Simulation summary

* AlGaMnO$_4$ (Cmcm, orthorhombic): r2SCAN+U shifted to the HSE06 gap n$_a$(589 nm) 1.82, index of refraction along b at a wavelength of 589 nm 1.86, refractive index along the c axis at 589 nm 1.85
* ZnNaPOS$_3$ (P1, triclinic): r2SCAN shifted to the HSE06 gap refractive index (589 nm, 26° from c) 1.92, refractive index n at 53° from [010] (λ = 589 nm) 2.14, real part of the refractive index at 589 nm with the electric field 50° off the a axis 2.14
* C$_{13}$H$_{10}$Br$_2$N$_2$ (C2/c, monoclinic): r2SCAN+rVV10 shifted to the HSE06 gap refractive index (589 nm, 5° from c) 1.69, index of refraction along b at a wavelength of 589 nm 1.80, refractive index at 589 nm nearly normal to the bc plane 2.07
* LuTiO3Cl (C2/m): r2SCAN shifted to the HSE06 gap refractive index (589 nm, 43° from c) 2.06, index of refraction along b at a wavelength of 589 nm 2.08, real part of the refractive index at 589 nm with the electric field 26° off the a axis 2.12